First-principles data

LDA (VWN) gives L10 PdAu (remark: doubtful: it includes the strain energy of another functional's geometry) a ΔH_mix from the Fm-3m end members Pd and Au of -79.00 meV atom⁻¹.
vdW-DF-cx predicts that LaRu3B2 [P6/mmm, no. 191] has a density of electronic states g(E) within roughly 0.4 eV on either side of the Fermi level of 0.745 states/eV per atom.
PBEsol predicts that alpha-Hf (+4.5% shear strain between [0001] and [11-20]) has a lowest zone-center optical phonon frequency (negative if imaginary) of 73.60 cm-1, a λ_e-ph of 0.472 and an electron mean free path (EMFP) at room temperature of 4.378 nm. Experimentally, unstrained Hf (P63/mmc) has an electron–phonon coupling constant of 0.34 (by McMillan's formula).
PET-OMat-S (machine-learned potential) gives Mg2HgSSe2 [I-4m2, no. 119] an elastic constant C44 of 23.82 GPa, a Poisson's ratio (Hill) of 0.340, a longitudinal wave speed c_L in a polycrystal of 3.897 km/s, a transverse elastic wave velocity in the polycrystal of 1.917 km/s and an elastic-constant Debye temperature T_D of 214.2 K.
PBEsol gives Na3As-type Na3Sb (remark: without LO-TO splitting) a highest-frequency Γ mode without LO–TO splitting of 197 cm-1.
r2SCAN predicts that AlB2-type TiB2 [P6/mmm] (-1% biaxial strain in the (0001) plane) has a (ρλ)_c of 25.29 10⁻¹⁶ Ω m², an E_strain of 3.752 meV atom⁻¹ and a mean in-plane normal stress in the tension-positive convention of -7.282 GPa.
r2SCAN gives Ta2VN3 [P-62m, no. 189] an elastic constant C33 of 700.3 GPa, an elastic constant C44 of 192.6 GPa, a polarization-averaged intraband plasma energy of 2.899 eV, a ħω_p,ab of 2.878 eV, a bare c-axis plasma frequency ω_p,c of 2.941 eV and a bulk resistivity × MFP, directional mean of 29.21 10⁻¹⁶ Ω m².
PBEsol predicts that rock-salt TaC [Fm-3m, no. 225] (at 2 GPa) has a K_0 of 356 GPa. Measurements on TaC (rock salt, Fm-3m) at ambient pressure find a bulk modulus of 283 GPa (single crystal, from measured single-crystal elastic constants).